crystal	space group	system	method	remark	result
zinc-blende AlAs	F-43m	Co on Al's site, net spin 2 μB at charge 0 and 3 μB at charge -1	HISS + one-dimensional multiphonon theory with HSE06 coupling	from an extrapolated curve; near or past the s-wave limit, so it only shows fast capture; such values missed their lab check badly, and real capture can be far faster	σp (direct multiphonon, 300 K, q = -1) 2e-13 cm²
monoclinic hafnium oxide	P2_1/c	C_{O}-F_{O} complex, charge 0, spin 1/2, on the O site with 4 Hf at a mean 2.20 Å and the O site with 3 Hf at a mean 2.08 Å, about C1 symmetry, nucleus: O with 4 Hf at 2.13 to 2.27 Å, 2.75 Å from the atom with the most spin	hybrid DFT (HSE06)	this charge is never the stable one; the sign means little, as η is near 1	eQV_zz/h at the ¹⁷O nucleus -0.66 MHz; asymmetry parameter of the electric-field-gradient (EFG) tensor 0.92
isolated neutral Ru–In atom pair	-	lowest-energy electronic solution found, vs. two non-interacting atoms	scalar-relativistic MP2	not checked against measurements; less sure, as one determinant describes the pair poorly	interaction energy at a separation of 1.4 Å 41.73 eV; interaction energy at a separation of 1.5 Å 26.66 eV; interaction energy at a separation of 1.6 Å 16.91 eV
2×1-reconstructed (100) face of silicon with each row consisting of identically oriented NH2–Si–Si–H dimers	-	band of the Hf-Cl stretch of Cl bonded to Hf (mixed with the motion of the slab's own bonds; the lower in wavenumber of 2 such; one mode per cell) at the reacting site after the step N-H* + HfCl4 → N-HfCl3* + HCl, 1.2 nm² supercell	r2SCAN+rVV10	the product may have lower forms; less sure, as it couples to atoms that were held	ν̃_harm 307 1/cm; harmonic vibrational frequency upon H-to-D isotopic substitution 301 1/cm
amorphous InGaZnO_x (In/Ga/Zn molar ratio 1/1/4)	-	O atom (bonded to 2 In, 1 Ga and 1 Zn; 2.82 Å from the defect) at interstitial H (charge +1; as a hydroxyl; nearest metals Ga at 2.4 Å, Zn at 2.6 Å, In at 2.6 Å, Ga at 3.1 Å and Ga at 3.5 Å)	DFT (r2SCAN)	not checked against measurements; a learned potential made the glass; without the cell's charged background, about 0.2 eV higher per unit of positive charge; with the core hole its sign may differ	initial-state O 1s core-level binding energy shift relative to the O average in the defect-free film 0.20 eV; O 1s binding energy shift in the initial-state approximation, relative to the same atom without the defect 0.39 eV
gaseous AsF3	-	name: arsenic trifluoride	ωB97X-D3(BJ)	-	zero-point energy EZP 0.188 eV
gas-phase DEA channel Ni(C2H4) + e⁻ → Ni⁻ + C2H4	-	-	ωB97M-V//ωB97X-D3(BJ)	not checked against measurements; unsure, as CCSD(T) disagrees	thermochemical threshold Eth(0 K) 0.00 eV
an isolated pair of neutral Co and Lu atoms	-	lowest electronic state found, head-on collision, by centre-of-mass energy	scalar-relativistic PBE0	not checked against measurements	r_min at 1000 eV 0.633 angstrom; r_min at 3000 eV 0.4604 angstrom
gaseous SiF2⁻	-	doublet, anion of: silicon difluoride	ωB97X-D3(BJ)	-	Hirshfeld atomic charge of Si -0.37 e; partial charge per F atom (Hirshfeld) -0.31 e; Hirshfeld spin population ρ_spin(Si) 0.89; unpaired spin population on each fluorine from Hirshfeld analysis 0.06
gaseous Ru(CO)2(CNMe)⁺	-	doublet, cation of: dicarbonyl(methyl isocyanide)ruthenium	ωB97X-D3(BJ)	-	maximum Hirshfeld spin on an individual carbonyl ligand 0.01; Hirshfeld spin population on the methyl isocyanide ligand 0.01
anatase phase of TiO2	-	film orientation: (112), biaxial strain: +2%, space group: C2/c, axes: ideal anatase cell with a ≤ b	DFT (LDA)	the same calculation in PBEsol on the r2SCAN+rVV10 structure missed its lab check	ion-clamped dielectric constant in the a direction 6.90; ε∞ along b 6.90; optical dielectric constant along the c axis 6.35
a-In-Ga-O (cation ratio In:Ga = 1:5)	-	In atom (bonded to 5 O at 2.04 to 2.16 Å), defect-free, melt-quenched sample 2	LAK on r2SCAN geometries	such values missed their lab check, which had only other elements; a learned potential made the glass	¹¹⁵In quadrupolar coupling constant C_Q 284 MHz